Q: What does r2SCAN+rVV10 with HSE06 band edges give for Rh(111) on LaInO3(010) (orthorhombic perovskite structure)?
A: The n-SBH is 2.11 eV.